Calculated properties

compound  symmetry  system  method  result
BaCoGa6  P4/mmm  Ni substituting for Co, 1 in 4  HSE06  mean density of states in a window of roughly ±0.4 eV centred on EF 0.315 states/eV per atom
ordered HfTa₁.₅Nb₁.₅C₄  C2/m, #12  -  HSE03  mean density of states in a window of roughly ±0.4 eV centred on EF 0.273 states/eV per atom
Zr₃NbC₄  Cmmm, #65  neutral Zr monovacancy (site 1 of 2), supercell of 32 atoms  PBEsol  mean density of states in a window of roughly ±0.4 eV centred on EF 0.260 states/eV per atom
VAu₅  P2/m, #10  -  optPBE-vdW  mean density of states in a window of roughly ±0.4 eV centred on EF 0.770 states/eV per atom; electron spin polarization in an energy window around EF 45.78 %; maximum site-projected spin moment 2.340 μB
Zr₁₀In₃Bi₃  P6̄2m, #189  neutral Zr-on-Bi antisite, supercell of 32 atoms  r2SCAN  mean density of states in a window of roughly ±0.4 eV centred on EF 0.697 states/eV per atom
Mo₃Si₄  I4/mmm, #139  neutral Mo-on-Si antisite (10-fold site), supercell of 35 atoms  PBEsol  mean density of states in a window of roughly ±0.4 eV centred on EF 0.334 states/eV per atom
ScZn2Ga  P4/mmm  -  GAM  mean density of states in a window of roughly ±0.4 eV centred on EF 0.557 states/eV per atom
W₂Mo₁₃  P1̄, #2  neutral W monovacancy, supercell of 30 atoms  HSE03  mean density of states in a window of roughly ±0.4 eV centred on EF 0.524 states/eV per atom